Task: estimate the r²SCAN result for Pb substituting for Sc in Lu2ScAlO6 in R3 (1 in 4).
Answer: net spin moment of the cell 1 μB and largest spin moment on one atom 0.176 μB

Q: What does HSE06 give for a Sb-on-Os substitution in cubic perovskite BaOsO3 (1 out of 7)?
A: The net spin moment of the cell is 13 μB and the largest spin moment on one atom is 1.221 μB.

Q: What does MS0 give for a Fe-on-Mn substitution in RaMn2O3 in #12 (1 out of 12)?
A: The net spin moment of the cell is 1 μB and the largest spin moment on one atom is 4.385 μB.

Task: estimate the r²SCAN result for a neutral Al interstitial in BaSrAl4O8 in #162 (42 atoms per supercell).
Answer: net spin moment of the cell 1 μB and largest spin moment on one atom 0.099 μB

Task: estimate the GGA-PBEsol result for a Ti-on-In substitution in chalcopyrite CuInTe2 (1 out of 10).
Answer: net spin moment of the cell 0.999 μB and largest spin moment on one atom 0.795 μB

Q: What does r²SCAN give for a Pt-on-Ni substitution (site 2 of 3) in Ba6Ni5O15 in #155 (1 out of 5)?
A: The net spin moment of the cell is 2.001 μB and the largest spin moment on one atom is 1.611 μB.

Q: What does r²SCAN give for a neutral P interstitial in GaAl6PAs6 in #160 (42 atoms per supercell) (remark: doubtful: the moment doesn't fit the electron count, so bands are partly filled on this k-mesh)?
A: The net spin moment of the cell is 0.875 μB and the largest spin moment on one atom is 0.260 μB.

Q: What does r²SCAN+rVV10 give for a Sn-on-Sb substitution in Ba3NiSb2O9 in #164 (1 out of 4) (remark: doubtful: the moment doesn't fit the electron count, so bands are partly filled on this k-mesh)?
A: The net spin moment of the cell is 3.136 μB and the largest spin moment on one atom is 1.727 μB.

Q: What does vdW-DF-C09 give for a neutral P antisite on the Ga site (site 1 of 3) in In4Ga3P3As4 in #8 (42 atoms per supercell) (remark: doubtful)?
A: The net spin moment of the cell is 0.186 μB and the largest spin moment on one atom is 0.045 μB.

Task: estimate the LDA result for an Ag-on-Mg substitution (site 2 of 2) in Mg3V2O8 in #64 (1 out of 6).
Answer: net spin moment of the cell 1 μB and largest spin moment on one atom 0.400 μB

Q: What does r²SCAN0 give for Pb substituting for Ag in Ag4SSe in P4mm (1 in 16) (remark: doubtful: the run may have ended in a false, metastable or unconverged electronic or spin state)?
A: The net spin moment of the cell is 0.000 μB and the largest spin moment on one atom is 0.000 μB.

Q: What does WC give for a Cs-on-Ba substitution (site 1 of 2) in KBa2TlI6 in #146 (1 out of 8)?
A: The net spin moment of the cell is 1 μB and the largest spin moment on one atom is 0.194 μB.

Task: estimate the HISS result for a neutral Se interstitial in MnZnSnSe4 in #74 (28 atoms per supercell).
Answer: net spin moment of the cell 19.75 μB and largest spin moment on one atom 4.586 μB

Q: What does GGA-PBEsol give for an As-on-S substitution (site 1 of 5) in Cd5ZnS5Se in #8 (10% As-doped) (remark: doubtful)?
A: The net spin moment of the cell is 0.222 μB and the largest spin moment on one atom is 0.062 μB.

Q: What does r²SCAN give for a Bi-on-Cd substitution (next to 4 S) in Cd2Zn4S5Se in #6 (1 out of 4)?
A: The net spin moment of the cell is 1 μB and the largest spin moment on one atom is 0.286 μB.

Task: estimate the TASK result for a Ta-on-vanadium substitution in MgVO3 in #63 (1 out of 6).
Answer: net spin moment of the cell 4 μB and largest spin moment on one atom 1.133 μB

Task: estimate the r²SCAN+D3(BJ) result for Br substituting for S (3-fold site) in NaH2S2O4 in C2 (1 in 8).
Answer: net spin moment of the cell 1 μB and largest spin moment on one atom 0.322 μB

Task: estimate the r²SCAN+rVV10 result for a Li-on-Ga substitution in cubic GaN (1 out of 16).
Answer: net spin moment of the cell 1.99 μB and largest spin moment on one atom 0.286 μB

Q: What does GGA-PBEsol give for RuCoCu2Al4 in #99?
A: The net spin moment of the cell is 0.925 μB and the largest spin moment on one atom is 0.310 μB.

Task: estimate the GGA-PBEsol result for a P-on-S substitution in CsCuS in #63 (1 out of 12).
Answer: net spin moment of the cell 1 μB and largest spin moment on one atom 0.247 μB

Task: estimate the r²SCAN+SOC result for a Mn-on-Cu substitution (site 1 of 2) in YbCu2 in #194 (1 out of 24) (remark: 4f moments left out).
Answer: net spin moment of the cell 3.912 μB, largest spin moment on one atom 3.804 μB and largest orbital moment on one atom, in size 0.019 μB

Q: What does GGA-PBEsol give for a P-on-N substitution in MnN in #139 (1 out of 16) (remark: doubtful)?
A: The net spin moment of the cell is 0.185 μB.

Task: estimate the r²SCAN result for Br substituting for O (4-fold site) in Zn3V2O8 in Cmce (1 in 16).
Answer: net spin moment of the cell 1 μB and largest spin moment on one atom 0.758 μB

Q: What does r²SCAN give for a F-on-O substitution (site 4 of 6) in ZrW2O8 in #31 (1 out of 32)?
A: The net spin moment of the cell is 1 μB and the largest spin moment on one atom is 0.366 μB.

Task: estimate the GGA-PBEsol result for a Ni-on-Zn substitution in wurtzite-stannite Cu2ZnSiS4 (1 out of 4).
Answer: net spin moment of the cell 1.927 μB and largest spin moment on one atom 0.915 μB

Task: estimate the r²SCAN+D3(BJ)-ATM result for a Ta-on-As substitution in β-As2Te3 in #166 (1 out of 14).
Answer: net spin moment of the cell 2 μB and largest spin moment on one atom 0.909 μB

Q: What does HSE06 give for Al substituting for Sn in SnGeN2 in Ima2 (1 in 8) (remark: doubtful)?
A: The net spin moment of the cell is 0.500 μB and the largest spin moment on one atom is 0.087 μB.

Task: estimate the LDA result for a Zr-on-Zn substitution (site 2 of 2) in 4H-ZnS in #186 (1 out of 16) (remark: doubtful: the moment doesn't fit the electron count, so bands are partly filled on this k-mesh).
Answer: net spin moment of the cell 1.833 μB and largest spin moment on one atom 0.934 μB

Q: What does BLYP give for a Hf-on-La substitution in LaY3O6 in #146 (1 out of 4)?
A: The net spin moment of the cell is 1 μB and the largest spin moment on one atom is 0.323 μB.

Q: What does MS-B86bl give for a K-on-Ti substitution in columbite TiO2 (1 out of 8)?
A: The net spin moment of the cell is 3 μB and the largest spin moment on one atom is 0.718 μB.

Q: What does LDA give for a Fe-on-Ti substitution in MgAgAs-type TiPtGe (1 out of 8)?
A: The net spin moment of the cell is 4 μB and the largest spin moment on one atom is 3.072 μB.

Task: estimate the rVV10 result for a P-on-Se substitution (site 3 of 3) in ZrSn2Se6 in #164 (1 out of 24) (remark: doubtful).
Answer: net spin moment of the cell 0.933 μB